Simulation summary

With r2SCAN, we obtain for Ba8Sn3Sb4O24 [#65] a formation energy of -2.37 eV per atom.
With r2SCAN, we obtain for Co2SeS3 [#148] a volume of 14.9 Å³ per atom.